We ran HSE06 hybrid DFT on VMoSi₄ (space group C2/m) (on the lattice of TaMoSi4) and found that its density of states within about 0.2 eV of the Fermi level is 0.299 states/eV per atom.
When CaLaRhCo (space group Amm2) is calculated with r2SCAN meta-GGA (remark: doubtful: it relaxed to a cell whose proportions differ from the given one's by over 8%), the density of states within about 0.2 eV of the Fermi level is 0.802 states/eV per atom, the mean Fermi velocity is 2.705 10⁵ m/s, the spin polarisation near the Fermi level is -40.58 %, the shear modulus (Hill average) is 18.78 GPa, the Young's modulus (Hill average) is 49.88 GPa and the largest spin moment on one atom is 1.774 μB.
We ran AM05 on Pt7Au (space group Fm-3m) (remark: doubtful) and found that its density of states within about 0.2 eV of the Fermi level is 1.502 states/eV per atom.
We ran HISS on IrAl₆Si₂ (space group P-62m) and found that its density of states within about 0.2 eV of the Fermi level is 0.147 states/eV per atom.